gas-phase abstraction Mo((CH3)3CN)2(N(CH3)2)2 + CH3 → Mo(CH3C(CH2)(CH3)N)((CH3)3CN)(N(CH3)2)2 + CH4
functional: ωB97X-D3(BJ)
remark: a species has a lower, rearranged form
Mo Hirshfeld charge (first product): 0.76 e

gaseous CF3CH=CHF, name: (E)-1,3,3,3-tetrafluoropropene
functional: binary-encounter-Bethe (BEB) theory on G0W0 levels//ωB97X-D3(BJ)
remark: not checked against measurements
electron impact energy at maximum σ$_{ion}$: 106 eV

Nb-doped Pt(111) (one substitutional dopant, site 4.6 Å below the surface)
functional: rev-vdW-DF2
remark: this method missed its lab check on pure metals
ΔE$_{sub}$ (Nb from Nb(s), Pt to Pt(s)): -3.40 eV

amorphous InZnO_x (In/Zn = 1/1), Zn atom (bonded to 4 O; 3.39 Å from the defect) at an O vacancy with one H 3.6 Å away (charge -1; as H on metal; the missing O was bonded to 1 In and 3 Zn; the metals nearest to the vacant site are In at 2.0 Å, Zn at 2.1 Å, In at 2.4 Å, In at 2.6 Å and Zn at 3.1 Å)
functional: HSE06 on r²SCAN geometries
remark: such values missed their lab check; a learned potential made the glass; it may ionize in a larger cell; metals trap two of the electrons, and in HSE06 such forms are almost never as stable as charge +1
⁶⁷Zn quadrupolar coupling constant C_Q: -26.7 MHz

the reaction cyclo[CCHCHCHCH]* → CHCHCHCCH* on Al-terminated NiAl(100)
functional: optB88-vdW//rev-vdW-DF2
remark: not checked against measurements
reaction energy at infinite separation of the adsorbed species: -0.33 eV

reaction Ru(Me-amd)2(CO)2* → Ru(CH3NC(CH3)NCH2)(Me-amd)(CO)2* + H* on Al-terminated RuAl(100) precovered with 14.9 Al per nm², 1.61 nm² cell, Me-amd: N,N'-dimethylacetamidinate
functional: harmonic transition-state theory on optB88-vdW//rev-vdW-DF2
remark: the same calculation in rev-vdW-DF2 missed its lab check on clean surfaces' barriers; the surface itself rearranges; the layer is metastable; may be too fast, as any rise to the separated fragments isn't counted
log10 of the rate constant of the forward reaction in s⁻¹ at 200 °C: -1.3
log10 of the rate constant of the forward reaction in s⁻¹ at 300 °C: 1.2
log10 of the rate constant of the forward reaction in s⁻¹ at 400 °C: 2.9
base-10 logarithm of the reactive sticking coefficient at 300 °C: -0.3

hydroxylated hexagonal La$_{2}$O$_{3}$(0001) with 10.0 × 10¹⁴ OH per cm², band of the bend of OH bonded to three La (mixed with the bend of OH bonded to Hf and two La; the 3rd highest in wavenumber of 4 such; 6 modes per cell) at the reacting site before the step O-H* + O-HfCl3* → (O)2HfCl2* + HCl (earlier: HfCl4 binds at O-H and loses Cl as HCl), in-plane cell area of 1.2 nm²
functional: rev-vdW-DF2
remark: such values missed their lab check in r2SCAN+rVV10; one of several forms of this termination
intensity-weighted mean harmonic frequency: 501 cm⁻¹

clean amorphous Al$_{2}$O$_{3}$ surface, surface O atom (bonded to 2 Al, and to Zn of the adsorbate; 0.1 Å above the adsorbate-free surface's top heavy atom; one of 2 alike) beside reacted ZnEt2 (split into C2H5Zn (on O) and C2H5 (on Al)), adsorbate coverage of 0.90 per nm²
functional: PBEsol ΔSCF on r²SCAN+rVV10 geometries
remark: its lab check passed, but had no case like this; one small patch, and a learned potential made the glass; other products may be lower
O 1s binding energy (referenced to the vacuum level of the adsorbate-free surface, calibrated to one measured line): 536.44 eV
XPS chemical shift of O 1s from the substrate component: -0.45 eV

gas-phase dissociation BMe3(NHMe2) → BMe2(NHMe2) + CH3
functional: PBE0-D3(BJ)//ωB97X-D3(BJ)
remark: not checked against measurements
0 K bond dissociation energy: 3.92 eV

the aqueous cleavage of the Al-O bond of Al(OH)2(H2O)-OAl(OH)2(H2O) (a cluster model of Al2O3) by H2PO4⁻, 3 further explicit waters, etchant at 1 mol/L, a path on which the metal first binds the new group
functional: ωB97M-V/SMD//B3LYP-D4
remark: this method missed its lab check; the metal has fewer neighbors than in many solids, so may react far more easily than its film; the metal may hold too few waters; ωB97M-V's barriers on metals are below measured ones; forms with a further bridge, which can be much lower, were left out
gas-phase electronic contribution to the activation free energy at 25 °C: -4.9 kJ/mol
implicit solvation contribution to the free energy barrier at 25 °C: 49.0 kJ/mol
zero-point energy contribution to the Gibbs free energy of activation at 25 °C: -8.4 kJ/mol
thermal correction to ΔH‡ at 25 °C (ZPE not included): 0.7 kJ/mol
activation entropy term −TΔS‡ at 25 °C: -2.7 kJ/mol

otherwise H-passivated Ge(001)-2×1 surface, reaction Si2H5* + H* → SiH2* + SiH4(g) (elimination from an adsorbed fragment; the group's SiH3 leaves with the other site's H, and its Si atom bonds to that site) at neighbouring atoms of two dimers in one row (Ge-Si2H5 and Ge-H), A = 2.56 nm² per surface cell
functional: transition-state theory on rev-vdW-DF2//r²SCAN+rVV10
remark: not checked against measurements; a lower path may exist
common logarithm of the reaction rate constant over the barrier (s⁻¹) at T = 300 °C: -5.0
common logarithm of the reaction rate constant over the barrier (s⁻¹) at T = 400 °C: -2.2
common logarithm of the reaction rate constant over the barrier (s⁻¹) at T = 500 °C: -0.1

ordered Mg$_{0.25}$Zn$_{0.75}$Se in #215, Sb$_{\mathrm{Mg}}$ center, alloy with an ordered atomic arrangement
functional: DFT-HSE06
d$_{min}$(Sb–Se), q = +3: 2.53 Å
displacement of Sb from the lattice site in charge state +3: 0.01 Å
d$_{min}$(Sb–Se), q = +2: 2.65 Å
displacement of Sb from the lattice site in charge state +2: 0.00 Å
d$_{min}$(Sb–Se), q = +1: 2.74 Å
displacement of Sb from the lattice site in charge state +1: 0.00 Å